Formula & Case & Method & Remark & Gibbs free energy barrier at 25 °C (largest rise from the reactants or any preceding minimum) [kJ mol⁻¹] & log10 of the reaction rate per bond in 1/s from the Eyring equation at 25 °C with 1 M etchant & log_10 of the per-bond second-order Eyring rate constant (M⁻¹ s⁻¹) at 25 °C in the dilute limit \\
\hline
the aqueous oxidation of the Ge-Ge bond of GeH(GeH3)(OH)-GeH3 (a cluster model of germanium) by peracetic acid & 3 further explicit waters, etchant at 1 mol/L, multistep oxidation & ωB97M-V/SMD//B3LYP-D4 & this method missed its lab check; probably too high, as this functional overestimates saddles with a long O-O bond; ωB97M-V's barriers for Ge and SiGe are far above those from measured etch rates & 106.2 & -5.8 & -5.8 \\